r2SCAN predicts that TiAlCuS₄ (space group No. 74) has a Fermi-level DOS projected onto Cu 3d orbitals (per eV per Cu atom) of 0.052, a Fermi-level DOS projected onto Al 3p orbitals (per eV per Al atom) of 0.001, a Fermi-level DOS projected onto Ti 3d orbitals (per eV per Ti atom) of 0.070 and a Fermi-level DOS projected onto S 3p orbitals (per eV per S atom) of 0.028.
r2SCAN predicts that Ba2Ag7Zn (space group P-4m2) has a Fermi-level DOS projected onto Ba 5d orbitals (per eV per Ba atom) of 0.59, a Fermi-level DOS projected onto Ag 4d orbitals (per eV per Ag atom) of 0.029 and a Fermi-level DOS projected onto Zn 3d orbitals (per eV per Zn atom) of 0.004.